1. BBrF3Rb in Pmn21: r²SCAN+rVV10 density 3.03 g cm⁻³, energy above the lowest-energy combination of other phases 38 meV atom⁻¹, cohesive energy 4.58 eV atom⁻¹
2. AsO2Zr2 in P63/mmc: PBE heat of formation -2.33 eV atom⁻¹